{"compound": "cubic Ta7Co", "space_group": "Pm-3", "method": "HSE06", "DOS within ~0.2 eV of E_F [states/eV per atom]": 0.569}
{"compound": "orthorhombic GaB2As2Sb", "space_group": "Imm2", "method": "r2SCAN", "computed VBM–CBM gap [eV]": 0.00}
{"compound": "ilmenite CdSnO3", "space_group": "R-3", "method": "HSE06", "average volume per atom [Å^3/atom]": 13.0}
{"compound": "ZrTe5", "space_group": "Cmcm", "system": "-3% biaxial strain in the (001) plane, other dimensions held", "method": "rev-vdW-DF2", "energy relative to the unstrained structure [meV/atom]": 12.39, "avg. in-plane stress (+ = tension) [GPa]": -2.130}
{"compound": "orthorhombic ordered SrSn0.75Si0.25", "space_group": "Pmm2", "system": "-1.5% uniaxial strain along [001]", "method": "r2SCAN", "DOS within ~0.2 eV of E_F [states/eV per atom]": 0.346, "energy relative to the unstrained structure [meV/atom]": 1.682, "uniaxial stress (+ tensile, − compressive) [GPa]": -1.045}
{"compound": "hexagonal Pt2Zn4GaSi", "space_group": "P-62m", "method": "r2SCAN", "DOS within ~0.4 eV of E_F [states/eV per atom]": 0.141, "energy per atom referenced to the P-6m2 atomic arrangement [meV/atom]": -17.25}
{"compound": "IrCu2Al3", "space_group": "P-3m1", "method": "r2SCAN", "average volume per atom [Å^3/atom]": 13.1}
{"compound": "tetragonal CsZn4N2As", "space_group": "P4/mmm", "method": "PET-OMat-S (machine-learned potential)", "average volume per atom [Å^3/atom]": 18.0}